Calculated properties

ScCoSi in Pnma, (010) surface, 7.9 Å film
functional: DFT-PBE
work function Φ: 3.79 eV

alpha-molybdenum diboride (112̄0), thickness t = 7.5 Å
functional: vdW-DF-cx
work function Φ: 5.39 eV

ferrous chloride in R3̄m, #166, two-dimensional (2D) nanosheet, 3L
functional: DFT-PBEsol
work function Φ: 5.14 eV

δ-tungsten mononitride (112̄0), thickness t = 10.0 Å
functional: DFT-PBEsol
work function Φ: 4.54 eV
expt.: WN (phase not stated): work function 5 eV (capacitor top electrode material)

indium bismuthide (100) in P4/nmm, #129, thickness t = 9.8 Å
functional: DFT-PBE
work function Φ: 3.93 eV

ordered Ta₀.₅Nb₀.₅S₂ in Cm, #8, two-dimensional (2D) nanosheet, 1 monolayer
functional: PW91
work function Φ: 6.15 eV

TaWMo, (010) surface slab, roughly 14 angstroms thick, using the ordered phase's crystallographic axes
functional: PW91
work function Φ: 4.61 eV

AlCu (112̄0) in R3̄m, #166, thickness t = 4.2 Å
functional: vdW-DF
work function Φ: 4.35 eV